In3AlGe4O14 (space group R-3m) by r2SCAN (remark: doubtful: the cell and its end members may not have kept one structure) -> mixing enthalpy with respect to Fd-3m In2Ge2O7 and Fd-3m Al2Ge2O7 -6.541 meV per atom
SnSiO4 (space group Cmmm), neutral H interstitial (H_i), 24-atom cell by HSE06 -> calculated maximum gap around the Fermi energy 3.773 eV, calculated highest occupied to lowest unoccupied eigenvalue gap 0.000 eV
Ba2MgUO6 (space group Fm-3m), H substituting for O, 1 in 18 by vdW-DF2 -> net spin magnetisation per cell 1 μ_B, largest local magnetic moment (spin contribution) 0.563 μ_B
ReSeTe (space group F-43m), (110) surface, 9.0 Å film by HISS+SOC (remark: doubtful: so small a gap may close between the k-points) -> calculated band gap E_g 0.10 eV
PdSeS (space group P3m1), nanosheet, 2 layers by r2SCAN+D3(BJ) -> cleaving energy 0.63 J/m²
Ga3Co2Ca (space group Cmcm) by vdW-DF-cx -> DOS near E_F (about ±0.4 eV) 0.691 states/eV per atom
Sn3AlLa4 (space group Pmm2) by r2SCAN -> DOS near E_F (about ±0.4 eV) 0.791 states/eV per atom
tungsten tetraboride (space group Immm) by HSE06 -> formation energy from the elements -0.12 eV atom⁻¹
AlIn2 (space group C2/c), Ga substitutional on Al (Ga_Al), 1 in 8 by TASK -> DOS near E_F (about ±0.4 eV) 0.364 states/eV per atom
Ga4Cu2AuAg3 (space group Amm2) by PET-OMat-S (machine-learned potential) -> volume 16.4 Å3/atom
PbZnSe2 (space group P4/mmm) by LDA -> DOS near E_F (about ±0.4 eV) 0.234 states/eV per atom, VRH shear modulus G 27.80 GPa, polycrystalline Young's modulus (Hill) 73.19 GPa, isotropic Poisson ratio (VRH) 0.316, polycrystalline longitudinal elastic wave velocity v_l 3.675 km s⁻¹, transverse acoustic velocity v_T in polycrystalline form 1.905 km s⁻¹
lithium niobite (space group R3m) by r2SCAN -> formation energy from the elements -2.58 eV atom⁻¹
In5RhYb (space group P4/mmm), Ta substitutional on Yb (Ta_Yb), 1 in 4 by r2SCAN (remark: doubtful) -> DOS near E_F (about ±0.4 eV) 0.780 states/eV per atom
(0 0 1) Co6Ti5Sc surface (space group Immm), 12.6 Å film by PBEsol -> work function φ 4.27 eV
CrCoP (space group Pnma), (010) surface, 3.5 Å film by PBEsol -> mean distance to the closest neighbouring atom 2.265 angstrom, film thickness (nucleus to nucleus) 2.110 angstrom, minimum interatomic distance 2.209 angstrom
Rh2Ba3O7 (space group I4/mmm), neutral O vacancy (V_O) (site 2 of 3), 24-atom cell by HSE06 -> DOS near E_F (about ±0.4 eV) 0.147 states/eV per atom, spin polarization near E_F -76.44 %, net spin magnetisation per cell 4.003 μ_B, largest local magnetic moment (spin contribution) 1.099 μ_B
TiRb2Br4I2 (space group C2/m) by AM05 (remark: doubtful: it includes the strain energy of another functional's geometry) -> formation energy from the elements -1.59 eV atom⁻¹
SnRh7 (space group Fm-3m), In substitutional on Sn (In_Sn), 1 in 4 by r2SCAN (remark: doubtful) -> ΔE_sub 0.22 eV
AuMgKSe2 (space group P2/c), neutral Mg-on-Au antisite defect (Mg_Au), 30-atom cell, from the pure elements by PBEsol (remark: doubtful) -> formation energy -0.56 eV
In3Ba7O2 (space group P2/m) by vdW-DF-C09 -> DOS near E_F (about ±0.4 eV) 0.603 states/eV per atom
Pb11SnCu2Ni6 (space group Pm) by SevenNet-0 (machine-learned potential) -> formation energy from the elements 0.06 eV atom⁻¹
(1 0 1) FeTa5 surface (space group P4/mmm), 12.1 Å film by EAM (force field) -> specific surface energy 2.59 J/m²
Zn5Mg2O7 (space group Imm2), neutral Zn vacancy (V_Zn) (site 3 of 3), 28-atom cell by optB88-vdW+U -> calculated maximum gap around the Fermi energy 1.932 eV, calculated highest occupied to lowest unoccupied eigenvalue gap 0.000 eV
Chevrel-phase Mo3S4, Sb substitutional on Mo (Sb_Mo), 1 in 12 by HSE06 -> calculated highest occupied to lowest unoccupied eigenvalue gap 0.000 eV